Within DFT (r2SCAN), Ti at the Σ9 symmetric tilt grain boundary with [1-10] tilt axis and (114) habit plane in fcc Ir (on the most open Ir site of the GB, 1 solute/1.25 nm²) (remark: this method missed its lab check) is found to have a segregation energy from a substitutional site in bulk Ir (negative if bound) of -0.41 eV.